Simulation summary

At the transition-state theory on rev-vdW-DF2//r2SCAN+rVV10 level, the reaction WF5* → WF4* + F* (further dissociation; following WF6 → WF5* + F*; the grafted W is bonded to one Ge of the surface) on bare Ge(100), with buckled dimers (p(2×2)) (1.28 nm² cell) (remark: not checked against measurements) shows a log10[k(100 °C)/s⁻¹] of 5.6, a log10[k(200 °C)/s⁻¹] of 7.0, a log10[k(300 °C)/s⁻¹] of 8.0 and a log10[k(400 °C)/s⁻¹] of 8.7.

According to transition-state theory on rev-vdW-DF2//r2SCAN+rVV10, the reaction O-GaEt2* + H2O → O-GaEt(OH)* + C2H6 (co-reactant's ligand exchange; following O-H* + GaEt3 → O-GaEt2* + C2H6; the grafted Ga is bonded to one O and one OH of the surface) on hydroxylated α-Al2O3(0001) with 15.3 bridging OH per nm² (1.37 nm² supercell) (remark: r2SCAN+rVV10 missed its lab check on barriers) has a log10 of the first-order rate constant in s⁻¹ for barrier crossing from the adsorbed state at 300 °C of 5.0 and a log10 of the first-order rate constant in s⁻¹ for barrier crossing from the adsorbed state at 400 °C of 6.3.